[PET-OMat-S (machine-learned potential)] W3MoCo2 [Fmm2]: bulk modulus = 265 GPa
[DFT-LDA] Sc6In2CN [Fm-3m]: bulk modulus = 119 GPa
[HSE06 hybrid DFT] barium gold oxide (Ba₂AuO₃) [#71]: bulk modulus = 83 GPa
[PET-OMAD-S (machine-learned potential)] Hf₂MoPd intermetallic [#225]: bulk modulus = 160 GPa